First-principles data

compound  space group  case  method  shortest I–Mg separation, defect charge +1 [angstrom]  magnitude of the I displacement from its lattice site for defect charge +1 [angstrom]
ordered Mg0.25Zn0.75Se  P-43m  I at the Se position (I_Se), ordered alloy  HSE06  2.79  0.01